{"formula": "C₁₂H₁₇N₃O₃", "sg": "P1̄, no. 2", "xc": "r²SCAN+rVV10", "electron effective mass along a direction 10° from [100] [mₑ]": 2.4, "conduction-band effective mass at 8° to the b direction [mₑ]": 6.8}
{"formula": "Y-Cu-Ag-Al compound Y₄CuAg₂Al", "sg": "R3̄m, no. 166", "xc": "r2SCAN", "stiffness coefficient c11 [GPa]": 110, "stiffness coefficient c12 [GPa]": 59.0, "stiffness coefficient c13 [GPa]": 44.2, "stiffness coefficient c33 [GPa]": 123, "stiffness coefficient c44 [GPa]": 28.1, "stiffness coefficient c14 [GPa]": -8.5}
{"formula": "KMnO₄ (potassium manganese oxide)", "sg": "Pnma, no. 62", "xc": "r2SCAN", "electric field gradient Vzz at K [×10²¹ V/m²]": 1.29, "ηQ(K)": 0.57, "K quadrupolar coupling constant CQ (absolute value) [MHz]": 1.88, "K NQR frequency ν_NQR (highest line) [MHz]": 0.989, "electric field gradient Vzz at Mn [×10²¹ V/m²]": -0.34, "ηQ(Mn)": 0.01}
{"formula": "Ca-Zn-Bi compound Ca₂Zn₃Bi₄", "sg": "Cmce, no. 64", "xc": "r²SCAN+rVV10", "real relative permittivity (n² − k²) at 633 nm": 9.1, "ε2 at 633 nm": 34}